Computed values

At the r²SCAN level, a (110)-oriented Sc₃Te₄ surface [#12] (11.6 Å film) shows an E_surf of 0.59 J m⁻².